Simulation summary

compound & space group & system & theory & lattice thermal conductivity along the c axis at 300 K (BTE, HSE06) [W/(m·K)] \\
\hline
Zn$_4$SeS$_3$ & P$\bar{4}$3m & temperature: 300 & HSE & 20.14 \\
LiSi$_3$As$_3$ & C2/m & temperature: 300 & HSE & 5.66 \\